Computed values

A neutral Rh vacancy in layered LiRhO2 (R-3m) (28-atom cell) was studied in HSE06, where its average displacement of first-nearest-neighbor atoms away from the defect site equals 0.187 Å and its maximum host-atom displacement equals 0.207 Å.

Within r2SCAN, a neutral Ni vacancy in VFe2Ni (P4/mmm) (32-atom cell) (remark: doubtful) is found to have an average displacement of first-nearest-neighbor atoms away from the defect site of -0.029 Å and a maximum host-atom displacement of 0.102 Å.

Within r2SCAN, neutral antisite Nb on the Ba sublattice (site 1 of 2) in Ba2BiNbO6 (R3, no. 146) (30-atom supercell) is found to have an average displacement of first-nearest-neighbor atoms away from the defect site of -0.676 Å and a maximum host-atom displacement of 0.917 Å.

Within r2SCAN, a neutral Na vacancy in RbNa2Cu3P2 (R-3m, no. 166) (32-atom supercell) is found to have an average displacement of first-nearest-neighbor atoms away from the defect site of -0.036 Å and a maximum host-atom displacement of 0.220 Å.

Within PBEsol, neutral antisite Fe on the Cr sublattice in WCrFeAl (F-43m, no. 216) (32-atom supercell) is found to have an average displacement of first-nearest-neighbor atoms away from the defect site of -0.009 Å and a maximum host-atom displacement of 0.018 Å.

A neutral Zr vacancy (site 2 of 3) in Zr5S8 (R-3m, no. 166) (26-atom supercell) was studied in r2SCAN, where its average displacement of first-nearest-neighbor atoms away from the defect site equals 0.026 Å and its maximum host-atom displacement equals 0.077 Å.

A neutral Se vacancy (site 2 of 6) in YTlP2Se6 (P2_1, no. 4) (40-atom supercell) was studied in r2SCAN, where its average displacement of first-nearest-neighbor atoms away from the defect site equals -0.366 Å and its maximum host-atom displacement equals 0.374 Å.

Within r2SCAN, a neutral Sr vacancy in BaSr2S3 (P-3m1, no. 164) (24-atom supercell) is found to have an average displacement of first-nearest-neighbor atoms away from the defect site of 0.146 Å and a maximum host-atom displacement of 0.163 Å.

A neutral Si vacancy in BaGa3Si (I4mm, no. 107) (45-atom supercell) was studied in r2SCAN, where its average displacement of first-nearest-neighbor atoms away from the defect site equals -0.024 Å and its maximum host-atom displacement equals 0.099 Å.

A neutral Sn-on-Mg antisite (site 2 of 3) in Mg3Sn5O8 (Pm) (32-atom cell) was studied in r2SCAN+D3(BJ), where its average displacement of first-nearest-neighbor atoms away from the defect site equals -0.031 Å and its maximum host-atom displacement equals 0.705 Å.

Neutral antisite Sb on the In sublattice (next to 1 As and 3 Sb) in In2Al4AsSb5 (P1, no. 1) (24-atom supercell) was studied in r2SCAN, where its average displacement of first-nearest-neighbor atoms away from the defect site equals 0.127 Å and its maximum host-atom displacement equals 0.334 Å.

Within r2SCAN, a neutral In-on-Pd antisite in PdIn2 (I4/mcm) (24-atom cell) is found to have an average displacement of first-nearest-neighbor atoms away from the defect site of 0.104 Å and a maximum host-atom displacement of 0.160 Å.

A neutral Fe vacancy in Hf2FeIr2CuGa2 (P-4m2) (32-atom cell) was studied in r2SCAN, where its average displacement of first-nearest-neighbor atoms away from the defect site equals -0.044 Å and its maximum host-atom displacement equals 0.100 Å.

Within r2SCAN, a neutral Hf vacancy in HfAgZn (P4/nmm, no. 129) (24-atom supercell) is found to have an average displacement of first-nearest-neighbor atoms away from the defect site of -0.079 Å and a maximum host-atom displacement of 0.285 Å.

Within r2SCAN, a neutral Ce vacancy in Ce4Rh12Si (Im-3m, no. 229) (34-atom supercell) is found to have an average displacement of first-nearest-neighbor atoms away from the defect site of -0.044 Å and a maximum host-atom displacement of 0.139 Å.

A neutral Pd vacancy (site 4 of 7) in Pd13Ag3 (Amm2) (32-atom cell) was studied in r2SCAN, where its average displacement of first-nearest-neighbor atoms away from the defect site equals -0.040 Å and its maximum host-atom displacement equals 0.079 Å.